DFT results

According to rMS-RPBEl, the (110) face of Fe2La2P2N (#12) (10.4 Å film) (remark: doubtful: it includes the strain energy of another functional's geometry) has a surface energy of 1.2 J/m².
According to r2SCAN, V_In[0] in In2MnZr6 (#189) (27-atom cell) has a mean outward shift of the defect site's first shell of neighbours of -0.057 Å and a largest shift of a host atom of 0.202 Å.
At the r2SCAN level, Co4AsP3S4 (#8) shows a computed band gap of 0.2 eV.
According to DD-PBE0, Ta2GeO6 (Cc) has a computed widest gap near the Fermi level of 3.656 eV and a computed gap between filled and empty levels of 3.656 eV.
At the PBEsol level, the (110) face of CoRuMnV (#216) (6.2 Å film) (remark: doubtful) shows a density of states within about 0.2 eV of the Fermi level of 1.050 states/eV per atom, a spin polarisation near the Fermi level of 11.39 % and a largest spin moment on one atom of 3.511 μB.
According to SevenNet-l3i5 (machine-learned potential), SnGe3STe2Se (#1) has an elastic Debye temperature of 167.9 K.
At the PBEsol level, AlWN2 (#156) shows a lowest optical phonon at the zone centre (negative if imaginary) of 67.18 cm⁻¹.
At the PET-OMat-S (machine-learned potential) level, SnSi6C7 (R3) shows an elastic constant C44 of 144.2 GPa, a Poisson's ratio (Hill average) of 0.171 and a Vickers hardness (empirical estimate) of 24.39 GPa.
At the GW (G₀W₀@r2SCAN) level, PdRb2H4 (#139) shows a computed band gap of 4.5 eV.
According to rSCAN, Al3GaAu4Sr2 (#115) has a density of states within about 0.4 eV of the Fermi level of 0.434 states/eV per atom.
At the PBEsol level, V_Ga[0] in GaNbTiC (#164) (32-atom cell) shows a density of states within about 0.4 eV of the Fermi level of 0.439 states/eV per atom.
At the PBEsol level, a (11-20)-oriented slab of CuKCl2 (about 10 Å thick (on the ordered crystal's own axes), with Na for the outermost K) shows an ionization potential of 5.7 eV.
According to PBEsol, the (110) face of Cu2RhMg3 (#123) (4.4 Å film) has a work function of 3.5 eV.
At the r2SCAN level, Re_Li in ferroelectric NbLiO3 (1 in 14) shows a lattice constant a of 5.100 Å, a lattice constant c of 14.04 Å, a mean distance from the doped site to its 6 nearest neighbours of 2.093 Å and a change in volume per atom of -0.323 %.
At the HSE06 level, the (110) surface of NbMnCoGa (F-43m) (4.2 Å film) (remark: doubtful) shows an ionization potential of 4.6 eV.
According to r2SCAN, Ag2Cu2Pd7Ni (#1) has a density of states within about 0.4 eV of the Fermi level of 0.866 states/eV per atom, a spin polarisation near the Fermi level of -26.14 % and a largest spin moment on one atom of 1.127 μB.